Simulation summary

At the DFT (r2SCAN) level, NiPtO$_3$ (P2$_1$/c, monoclinic) (remark: without scattering by spins) shows a r2SCAN phonon thermal conductivity in the a direction at room temperature from Boltzmann transport theory of 23.59 W/m·K, a b-axis lattice thermal conductivity at room temperature from the Boltzmann transport equation with r2SCAN of 19.65 W/m·K, a lattice thermal conductivity κ$_L$ in the c direction at room temperature from the phonon BTE with the r2SCAN functional of 16.76 W/m·K, a Tr(κ$_L$)/3 of the isotopically pure material at room temperature (BTE, r2SCAN functional) of 20.22 W/m·K and a largest eigenvalue of κ$_{lat}$ (r2SCAN, phonon BTE, T = 300 K) of 23.64 W/m·K.